DFT results

Nb3As [P42/n]; r²SCAN; net spin moment 0.00 Bohr magnetons per atom